Co3NiFe8 in Pm-3m / SCAN / net magnetic moment μ: 2.44 μB/atom